Computed values

When a defect pair of the C vacancy and vanadium at the Si position in 4H-silicon carbide (on the hexagonal site of C and the hexagonal site of Si, net spin 2 μB at charge +1 and 1 μB at charge 0) is calculated with HISS (remark: the spin is unsure; from an extrapolated curve; such barriers missed their lab check, and real ones can be far lower), the classical barrier for electron capture at charge state +1 (configuration-coordinate diagram) is 0.90 eV.